First-principles data

[Boltzmann equation in PET-MAD, on a structure that the potential relaxed and DFT didn't] Ag2CdSnS4 (space group I-4), temperature: 300: relative coherence contribution to the lattice thermal conductivity at room temperature (BTE, machine-learned potential) = 20.90 %, 4-phonon scattering normalised by total scattering for heat-transporting modes at room temperature (phonon Boltzmann equation, MLFF) = 33.5 %, MFP below which phonons contribute 50% of κ_lat at room temperature (ML potential, BTE) = 11.0 nm, 300 K lattice thermal conductivity (LTC) along a from the Peierls–Boltzmann equation using a machine-learned potential = 0.59 W/mK, κ_lat along the b axis at room temperature from the phonon Boltzmann equation with a machine-learned potential = 0.59 W/mK, lattice thermal conductivity κL in the c direction at room temperature from the phonon BTE with a machine learning interatomic potential = 0.52 W/mK